Formula & Symmetry & Case & Theory & Remark & Result \\
\hline
non-polar orthorhombic (Pbcn) HfO2 with Mo on 6.25% of the cation sites and compensating vacancies on 3.12% of the cation sites & - & stress-free, one quasi-random Hf29Mo2O64 cell & HSE06 on r2SCAN+rVV10 geometries & not checked against measurements & energy difference from the polar Pca2_1 phase, E − E(Pca2_1) -10.7 meV per formula unit \\
initially bare Mo(110), after adsorbing 14.3 S per nm² & - & 0.84 nm² cell & r2SCAN+rVV10 & a rebuilt layer, which a real surface needn't reach & mean Bader charge before the modification, lifted surface Mo bonded to 4 S of the added atoms -0.07 e; average Bader charge after modification on lifted surface Mo bonded to 4 added S 1.44 e \\
adatom on Cu(111) & - & reaction Cu* + Hacac(g) → Cu(acac)(g) + 0.5 H2(g) at the added Cu atom (originally bonded to 3 Cu), surface area of 1.37 nm² per cell & RPBE//r2SCAN+rVV10 & not checked against measurements & energy of the overall reaction per atom removed 1.21 eV \\
Co(CH$_{3}$CH(CH$_{2}$)NC(CH$_{3}$)NCH(CH$_{3}$)CH$_{3}$) adspecies on the (100) surface of Co/Si-terminated CoSi & - & - & rev-vdW-DF2 & - & minimum bond length from adsorbed-species cobalt to surface silicon 2.20 Å; minimum Co-Co bond length between adsorbate and surface 2.55 Å; minimum bond length from adsorbed-species carbon to surface silicon 1.92 Å; minimum bond length from adsorbed-species nitrogen to surface cobalt 1.93 Å; max. C-C bond length (adsorbate) 1.53 Å; r$_{max}$(Co–N), adsorbate-internal bonds 1.96 Å \\
ferroelectric LiTaO$_{3}$ & - & fluorine interstitial & r²SCAN & the guest may have taken a host atom's site & Bader charge on F for defect charge state q = +3 -0.81 e; Bader charge on F for defect charge state q = +2 -0.82 e; Bader charge on F for defect charge state q = +1 -0.81 e \\
(Ca, Hf)-codoped w-AlN with Ca on 16.7% and Hf on 16.7% of cation sites & - & (0001) thin film under -2% biaxial strain, one quasirandom Al$_{32}$Ca$_{8}$Hf$_{8}$N$_{48}$ supercell & r²SCAN & the same calculation in r2SCAN+rVV10 missed its lab check & high-frequency dielectric constant perpendicular to the c axis 4.92; ε$_{∞}$ parallel to c 5.09 \\
V_O near the a-Al$_{2}$O$_{3}$/a-InGa$_{3}$Zn$_{2}$O$_{8}$ interface & - & distance from interface 2 into the amorphous Al$_{2}$O$_{3}$: 0.4 Å & HISS & one site in one model; a metastable level in HSE06; a nearby site is lower; a lower state of another sort isn't counted; the same calculation in HSE06 missed its lab check & E$_{t}$ − E$_{v}$ (+1/0), a-InGa$_{3}$Zn$_{2}$O$_{8}$ 3.34 eV \\
tetragonal (P42/nmc) HfO2 with Y on 6.25% of the cation sites and compensating vacancies on 1.56% of the O sites & - & clamped to the polar phase's (111) plane at -2% biaxial strain, in its own lowest orientation, one quasi-random Hf30Y2O63 cell & r2SCAN+rVV10 & not checked against measurements; the tetragonal cell is distorted, and is tetragonal only on average & min(a$_{pc}$, b$_{pc}$, c$_{pc}$) 5.066 Å; intermediate pseudocubic lattice constant 5.084 Å; longest edge of the pseudocubic cell 5.204 Å \\
a-SiO$_{2}$ with a surface OH coverage of 4.1 per nm² & - & reaction O-H* + Ru(tmm)(CO)3 → O-Ru(CO)3(tmm·H)* (Ru(tmm)(CO)3 = tricarbonyl(trimethylenemethane)ruthenium) at a full inhibitor layer of (3-aminopropyl)triethoxysilane (bound by APTES + H* → SiC7H18NO2* + C2H6O; 1.4 per nm²), in-plane cell area 1.45 nm², pressure of the gas 10 Pa & transition-state theory on ωB97M-V//r2SCAN+rVV10 & not checked against measurements; an unconfirmed saddle; one patch of a glass that a learned potential made; the product can fall back, so it assumes a further step that takes 1 s; the slab has a lower form; with estimated vibrations & log10 of the site-normalised net rate (s⁻¹) at 150 °C, parallel reactions not considered -16.6; log10 of the site-normalised net rate (s⁻¹) at 250 °C, parallel reactions not considered -15.8; log10 of the site-normalised net rate (s⁻¹) at 350 °C, parallel reactions not considered -15.5 \\
gas-phase ion-pair formation e⁻ + WOCl4(SMe2) → WCl4(SMe2)⁺ + O⁻ + e⁻ & - & - & r2SCAN-D4//ωB97X-D3(BJ) & not checked against measurements & E$_{th}$ (thermochemical, 0 K) 11.77 eV \\
fluorinated α-Al2O3(0001), with 15.3 F per nm² & - & ligand transfer F* + SiCl2(CH3)2 → Cl* + SiFCl(CH3)2, which hands Cl to a top Al atom (originally bonded to 3 O and 3 F), 1.37 nm² cell & RPBE//r2SCAN+rVV10 & not checked against measurements; a surface atom is also pulled from its site & reaction energy before product desorption, relative to the separated reactants 2.09 eV \\
surface step CH$_{2}$CH(ads) → CH$_{2}$(ads) + CH(ads) on CsCl-structured RuSi(110) with mixed Ru/Si termination & - & - & optB88-vdW//rev-vdW-DF2 & not checked against measurements & ΔE$_{r}$ (each adsorbed species calculated separately) 0.90 eV \\
an isolated pair of neutral P and Xe atoms & - & lowest electronic state found, relative to the separate atoms & scalar-relativistic Hartree-Fock & not checked against measurements & interaction energy ΔE$_{int}$ at 3.25 Å 0.376 eV; interaction energy ΔE$_{int}$ at 3.5 Å 0.193 eV; interaction energy ΔE$_{int}$ at 3.75 Å 0.098 eV \\
gaseous MoCl2(NH2)⁻ & - & quintet, anion of: amidodichloromolybdenum & ωB97X-D3(BJ) & - & Hirshfeld charge of the molybdenum atom 0.26 e; per-atom Cl Hirshfeld charge -0.47 e; net Hirshfeld charge on the amido (NH2) group -0.32 e; Hirshfeld atomic spin population of molybdenum 3.57; Hirshfeld spin population per Cl atom 0.14; spin population of the amido fragment from Hirshfeld analysis 0.15 \\
an O vacancy in amorphous InGaZnO4 of low density (5.53 g/cm³) & - & 168-atom sample no. 5, Fermi level at the conduction band minimum, against ½O2 & HSE & a learned potential made the glass; not checked against measurements; corrected for the glass's own relaxation & formation energy at the most stable site in charge state +2 2.59 eV \\
gas-phase reaction GeMe3(NiPr2) → GeMe3 + NiPr2 & - & - & a collision-limit estimate on ωB97M(2)//PBE0-D3(BJ) & not checked against measurements & log10 of the upper limit to the high-pressure-limit rate constant (s⁻¹) at 200 °C -14.1; log10 of the upper limit to the high-pressure-limit rate constant (s⁻¹) at 300 °C -8.2; log10 of the upper limit to the high-pressure-limit rate constant (s⁻¹) at 400 °C -4.0 \\
fluorinated (10$\bar{1}$0) facet of wurtzite-phase ZnO carrying 11.9 F per square nanometre & - & ligand transfer F* + NbCl5 → Cl* + NbFCl4, which hands Cl to a top Zn atom (originally bonded to 4 F and 1 O), surface area of 1.34 nm² per cell & rev-vdW-DF2//r2SCAN+rVV10 & not checked against measurements; the surface is metastable, as it has a lower form & reaction energy from the separated reactants to the separated products -0.74 eV; reaction energy before product desorption, relative to the separated reactants -1.49 eV; product desorption energy 0.75 eV \\
polar orthorhombic (Pca21) Hf0.5Zr0.5O2 with La on 6.25% of the cation sites and compensating vacancies on 1.56% of the O sites & - & stress-free, one quasi-random Hf15Zr15La2O63 cell & HSE & not checked against measurements & polycrystalline bulk modulus in the Hill approximation 197 GPa; shear modulus (Voigt–Reuss–Hill average) 100 GPa \\
Ru & P63/mmc & Mn on Ru's site at the basal ⟨a⟩ edge dislocation, Burgers vector 1/3⟨11-20⟩, line along ⟨1-100⟩, glide plane (0001), one defect per 9.3 Å of line & GGA-PBEsol & - & nearest-neighbor distance of Mn in the bulk 2.6 Å; net charge on the manganese atom from Löwdin population analysis, in the bulk 0.33 e \\
Ni-doped antipolar orthorhombic Pbca ZrO$_{2}$ with 6.25% Ni on the cation sites and 3.12% charge-compensating O vacancies on the O sites & - & σ = 0, single SQS configuration, Zr$_{30}$Ni$_{2}$O$_{62}$ & GGA-PBEsol & not checked against measurements & min(a$_{pc}$, b$_{pc}$, c$_{pc}$) 5.014 Å; intermediate pseudocubic lattice constant 5.085 Å; longest edge of the pseudocubic cell 5.225 Å \\
gas-phase dissociative electron attachment e⁻ + GaCl(NMe2)2 → GaCl(NMe2)⁻ + NMe2 & - & - & ωB97M-V//ωB97X-D3(BJ) & not checked against measurements & E$_{th}$ (thermochemical, 0 K) 0.69 eV \\
aqueous [Zr(C2O4)(OH)3(H2O)]⁻ & - & distorted octahedral, singlet, ligand bound by 2 carboxyl O; ligand, in any protonation state: oxalate & B3LYP-D4/C-PCM with no outer waters & - & Zr–O(carboxyl) bond length 2.212 Å; bond length R(Zr–OH) 2.007 Å; r(Zr–O$_{water}$) 2.375 Å \\
InAl$_{7}$N$_{8}$ & Cm & lanthanum substitutional on indium, ordered alloy, Δμ_La = -2.89 eV and Δμ_In = 0 eV relative to the elemental phases & r2SCAN with HSE06 band edges & not checked against measurements & formation energy at the VBM for charge state 0 2.90 eV; formation energy for E$_{F}$ in the middle of the band gap 2.90 eV \\
rutile TiO$_{2}$ & - & hydrogen interstitial, charge +1, Cs symmetry, atom: the defect's H, with 1 O and 1 Ti as neighbours & r²SCAN & the perfect host has unstable modes in r2SCAN & Einstein frequency along the stiffest axis (all other atoms fixed) 3426 1/cm; Einstein-oscillator wavenumber ν̃_E for one atom vibrating along its second-stiffest axis in an otherwise rigid lattice 1029 1/cm; Einstein wavenumber along the softest principal axis (all other atoms fixed) 722 1/cm \\